transition-state theory on ωB97M-V//PBE0-D3(BJ) gives the gas-phase reaction InCl2(O2CH) → InHCl2 + CO2 (remark: not checked against measurements) a log10 of the high-pressure rate constant in s⁻¹ (200 °C) of -4.5, a log10 of the high-pressure rate constant in s⁻¹ (300 °C) of -1.3 and a log10 of the high-pressure rate constant in s⁻¹ (400 °C) of 1.0.

r2SCAN-D4//PBE0-D3(BJ) predicts that the gas-phase reaction ZnCl2 → ZnCl + Cl has a reaction enthalpy at 298 K of 426.3 kJ/mol.

rev-vdW-DF2//r2SCAN+rVV10 predicts that the reaction Hf* + 4 F* + 2 SiCl4(g) → Hf vacancy + HfF2Cl2(g) + 2 SiFCl3(g) at a top Hf atom (originally bonded to 5 F and 1 O) on a-HfO<sub>2</sub> with 6.7 F/nm² (lateral cell area of 1.19 nm²) (remark: r2SCAN+rVV10 missed its lab check on which materials etch; one patch of a glass that a learned potential made; the surface is metastable, as it has a lower form) has an overall reaction energy per atom removed of 2.86 eV.

PBE0-D3(BJ) predicts that gaseous Cu(dmamp)2 (dmamp: 1-dimethylamino-2-methyl-2-propoxo) has a dipole moment of 0.12 D, a HOMO energy of -5.53 eV, a calculated HOMO-LUMO gap of 4.59 eV, a zero-point energy of 1053.2 kJ/mol, a standard entropy at 298 K of 611 J/(mol K) and a harmonic wavenumber of the strongest infrared band of 3007 cm-1.

HSE06 on r2SCAN geometries predicts that cubic InP (indium monophosphide) (F-43m, #216) (uniaxial tension along [100] superimposed on a constant hydrostatic pressure of 8 GPa, other stress components relaxed, stress and strain relative to the hydrostatic state) (remark: not checked against measurements; in r2SCAN an instability sets in before the peak) has an ideal tensile strength (estimated at r2SCAN's peak strain) of 24.7 GPa.

DFT-r2SCAN gives substitutional Co on Si sites at the (112)[1-10] symmetric tilt grain boundary of C11b-MoSi<sub>2</sub> (solute on the Si site 2.8 Å away from the interface plane, boundary area of 0.82 nm² per solute atom) (remark: not checked against measurements) a segregation energy from a substitutional site in bulk MoSi2 (negative if bound) of -0.47 eV.

r2SCAN+rVV10 predicts that lone tantalum adatom on suspended monolayer 1H-MoS<sub>2</sub> with one oxygen dopant replacing an S atom of the upper face (at its most stable site) (remark: a lower state that displaces an atom of the sheet isn't counted) has a height above the sheet's mid-plane of 1.58 Å, a Bader charge of Ta of 1.62 e, a Hirshfeld moment of Ta of 0.03 μB, a net spin moment of 1 μB, a shortest Ta-O distance of 1.92 Å and a shortest Ta-S distance of 2.34 Å.

DFT-HSE06 predicts that a vacancy on Al's site in AlSb (F-43m) (charge -3) (remark: from a small supercell, whose images affect the defect strongly; a lower structure may have been missed; this charge state may not be the stable one) has a distance from the vacant site to Sb (the 4 nearest Sb) of 2.39 Å.

vdW-DF2 predicts that N,N'-dimethyl-2,4-pentanediimine (enamine) adsorbed on bare Cu(111) (associative (non-dissociative) adsorption at 1.14 nm⁻²) (remark: the same calculation in r2SCAN+rVV10 missed its lab check) has an adsorption energy (negative if bound) of -0.83 eV.

rev-vdW-DF2 predicts that the dissociation step *Ru(C<sub>2</sub>H<sub>5</sub>)(CO)<sub>2</sub> → *Ru(C<sub>2</sub>H<sub>5</sub>)(CO) + *CO on the (10-15) facet of Ru (remark: this method puts whole depositions too far uphill) has a reaction energy (each species adsorbed separately) of -0.21 eV.

rev-vdW-DF2 gives C2 on Al-terminated γ-TiAl(110) a net Bader charge on the adsorbate of -2.21 e, a work function change on adsorption (one adsorbate per 1.37 nm²) of -0.02 eV and a highest harmonic wavenumber of the adsorbate of 1712 cm-1.

transition-state theory on HSE06-D3(BJ)//r2SCAN+rVV10 (no better than guessing on published processes) gives the initial uptake of tricarbonyl(trimethylenemethane)ruthenium after the inhibitor (dimethylamino)trimethylsilane (100 Pa; a layer with a one-molecule gap in each cell wherever it stays) on native copper oxide, modeled as Cu<sub>2</sub>O(100) with 5.6 bridging OH groups per nm², versus amorphous SiO<sub>2</sub> with 4.1 OH groups per nm² (P<sub>prec</sub> = 10 Pa) (remark: r2SCAN+rVV10 missed its lab check on sticking probabilities; first steps on ideal surfaces, not a film's selectivity; one patch of a glass that a learned potential made; the limits are for a further step that takes 1 s or no time; the reference surface relaxed to a lower form; the slab has a lower form; this approach missed its lab check on selectivity; uptake on SiO2 is rough; uptake on oxidised Cu may be too low) a lower limit of log10 of the uptake rate on oxidised Cu over that on SiO2 (150 °C) of -0.5, a lower limit of log10 of the uptake rate on oxidised Cu over that on SiO2 (250 °C) of -2.8, a upper limit of log10 of the uptake rate on oxidised Cu over that on SiO2 (150 °C) of 6.3 and a upper limit of log10 of the uptake rate on oxidised Cu over that on SiO2 (250 °C) of 6.6.

HSE06 on r2SCAN geometries predicts that an O atom (bonded to 2 In and 2 Zn; 3.28 Å from the defect) at an O vacancy holding one H (charge +1; as H on metal; the missing O was bonded to 1 In and 3 Zn; nearest metals Zn at 1.9 Å, Zn at 2.0 Å, In at 2.0 Å, Zn at 2.8 Å and Zn at 3.3 Å) in amorphous InGaZnO<sub>4</sub> (a-InGaZnO<sub>4</sub>) (remark: such values missed their lab check; a learned potential made the glass; includes a lasting rearrangement of the glass) has a quadrupole coupling C_Q of ¹⁷O of 2.30 MHz.

scalar-relativistic r2SCAN gives the Sn–Te pair (neutral atoms, isolated) (collision treated classically, repulsive wall only, lowest state found, as a function of relative translational energy) (remark: not checked against measurements) a momentum-transfer cross section (at 100 eV) of 5.64 Å², a momentum-transfer cross section (at 300 eV) of 3.68 Å², a momentum-transfer cross section (at 1000 eV) of 2.10 Å² and a momentum-transfer cross section (at 3000 eV) of 1.13 Å².

HSE06 on r2SCAN geometries predicts that an O atom (bonded to 2 In and 2 Ga at 1.89 to 2.40 Å) in a-InGaZnO (In:Ga:Zn = 2:1:1) (pristine, quenched model 1) (remark: such values missed their lab check; a learned potential made the glass) has a quadrupole coupling C_Q of ¹⁷O of 3.66 MHz.

PBEsol + Landauer transport gives bcc-Mo(110)/O/bcc-Mo(110) with an interfacial O areal density of 7.1 nm⁻² (stack order bottom → top, close-packed rows ∥) (remark: the same calculation in r2SCAN missed its lab check on sharp joins of pure metals; an idealized interface; a lower structure may exist) a specific resistance of 0.874 fΩ m², a mean electron reflection probability of 51.1 % and a Landauer conductance per area of 0.5842 ×10¹⁵ S/m².